{"formula": "Ba2UO5", "sg": "Pnma", "xc": "r2SCAN", "D_calc [g/cm3]": 7.00, "formation energy ΔEcp relative to the most competing phases [meV/atom]": 44, "atomization energy per atom [eV per atom]": 6.30}
{"formula": "cerium iridium oxide Ce4IrO9", "sg": "Fmmm, no. 69", "xc": "r2SCAN", "D_calc [g/cm3]": 7.97, "atomization energy per atom [eV per atom]": 6.67, "electronic density of states at the Fermi level N(EF) [per eV per atom]": 0.189}
{"formula": "calcium ruthenium hydride Ca2RuH6", "sg": "Fm-3m, no. 225", "xc": "r²SCAN+rVV10", "D_calc [g/cm3]": 3.40, "formation energy ΔEcp relative to the most competing phases [meV/atom]": -257, "atomization energy per atom [eV per atom]": 3.52, "measured": "density 3.32 g/cm³ (fluorite-type metal lattice)"}
{"formula": "Ba5Ta2O9(O2)", "sg": "Cmcm, no. 63", "xc": "r2SCAN", "D_calc [g/cm3]": 6.98, "atomization energy per atom [eV per atom]": 6.23}